Calculated properties

| Formula | Case | Method | Remark | Common logarithm of the reaction probability per surface collision from the gas phase at 300 °C, layer blocking not included |
|---|---|---|---|---|
| reaction Ru(Me-amd)2(CO)2* → Ru(CH3NC(CH3)NCH2)(Me-amd)(CO)2* + H* on Ru(10-15) precovered with 1.8 Me-amd per nm² | 1.69 nm² cell, Me-amd: N,N'-dimethylacetamidinate | harmonic transition-state theory on RPBE//rev-vdW-DF2 | may be too fast, as any rise to the separated fragments isn't counted | -26.9 |